Computed values

## V2Ti3Si3 (space group P6_3/mcm, hexagonal)
r2SCAN results
mass density: 4.79 g/cc
E_hull (compound itself excluded from the hull): -33 meV atom⁻¹
Fermi-level density of states: 0.44 per eV per atom

## VLiP2Se6 (space group C2, monoclinic)
r2SCAN+rVV10 results
ΔHf: -0.59 eV per atom

## TaZrSb (space group Pnma, orthorhombic)
r2SCAN results
volume per atom: 20.8 Å3/atom

## Ca4Li2Si4O13 (space group P-1, triclinic)
r2SCAN results
bulk modulus B: 61 GPa

## Al3CuAs2Se2 (space group P-4m2, tetragonal)
r2SCAN results
ΔHf: -0.68 eV per atom

## FeCoSi2 (space group P21)
r2SCAN results
modulus of rigidity: 145 GPa
Young's modulus: 361 GPa

## BiBaCs (space group F-43m, cubic)
r2SCAN+rVV10 results
net spin moment: 0.00 μB per atom

## YSc2S3 (space group P-3m1), (10-12) surface
r2SCAN results
WF: 2.60 eV